## methylated silica glass (SiCOH) with three Si atoms per methyl group (simulation cell Si30C10O55H30), one Cl2 molecule, most favorable site in one cell, center to nearest glass atom 2.39 Å before insertion, shortest contact after insertion 2.69 Å for Cl–H
PBE0-D3(BJ) on r2SCAN+rVV10 geometries results
remark: not checked against measurements; the glass is a bond-switching model
solution energy (from the free gas, negative if bound): -0.47 eV

## Re (rhenium) in No. 194, W at a substitutional site (W(Re))
RPBE on r2SCAN geometries results
remark: not checked against measurements
solution energy (against bulk W): 0.51 eV

## Al3Sc in Pm-3m, F trapped at a vacancy of Sc, F next to 3 Al, including the vacancy's formation, F taken from HF with release of H2, removed Sc referred to the pure element
RPBE on rescaled r2SCAN geometries results
remark: not checked against measurements
solution energy (without zero-point energy): 2.36 eV
solution energy (with zero-point energy from r2SCAN): 2.30 eV

## molybdenum interstitial in amorphous Zr2Al2O7, total charge +1, E_F halfway between the band edges, sample mean over cells with the metal at each cell's lowest-energy site
DD-PBE0 on r2SCAN geometries results
remark: not checked against measurements; a learned potential made the glass
solution energy (against a free Mo atom): -2.90 eV

## extra K atom in fluorosilicate glass (SiOF) with 7% F, total charge +1, E_F halfway between the band edges, sample mean over cells with the metal at each cell's lowest-energy site
r2SCAN+rVV10 on r2SCAN geometries results
remark: not checked against measurements; the glass is a bond-switching model
solution energy (against bulk K): -2.74 eV
solution energy (against a free K atom): -3.66 eV

## single Ru impurity in carbon-doped silicon oxide (SiCOH) with 25% CH2 bridging, charge state 0, averaged over the lowest-energy site in each cell
PBEsol on r2SCAN geometries results
remark: not checked against measurements; the glass is a bond-switching model; this method may prefer other sites
solution energy (against bulk Ru): 4.88 eV
solution energy (against a free Ru atom): -2.89 eV

## an extra Cd atom in hydrogenated amorphous silicon carbonitride (SiCN:H) with 39% H, charge 0, mean over cells' lowest sites
r2SCAN results
remark: not checked against measurements; the glass is a bond-switching model
solution energy (against bulk Cd): 0.93 eV
solution energy (against a free Cd atom): -0.14 eV

## amorphous-phase HfSiO4, one He atom, most favorable site in one cell, center to nearest glass atom 2.7 Å before insertion, shortest contact after insertion 2.72 Å for He–O
r2SCAN on r2SCAN+rVV10 geometries results
remark: not checked against measurements; a learned potential made the glass
solution energy (from the free gas, negative if bound): 0.02 eV

## CuAl2 (copper dialuminide) in No. 140, W replacing Al (W(Al)), rich conditions defined by equilibrium with the elemental solids or by vacancy formation energies falling to zero, other intermetallic or compound phases disregarded
r2SCAN results
remark: not checked against measurements
solution energy (Cu-rich, W from bulk W): 1.01 eV
solution energy (Al-rich, W from bulk W): 1.25 eV

## TiN (titanium(III) nitride) in No. 225, interstitial Li atom (Li(i))
RPBE on r2SCAN geometries results
remark: not checked against measurements
solution energy (against bulk Li): 4.02 eV

## ruthenium interstitial in amorphous WN, geometry-optimized from the largest cavities, site average
RPBE on r2SCAN geometries results
remark: not checked against measurements; a learned potential made the glass
solution energy (against bulk Ru): 0.98 eV

## strontium interstitial in amorphous SiO2, charge state 0, averaged over the lowest-energy site in each cell
PBEsol on r2SCAN geometries results
remark: not checked against measurements; a learned potential made the glass
solution energy (against bulk Sr): -0.64 eV
solution energy (against a free Sr atom): -2.46 eV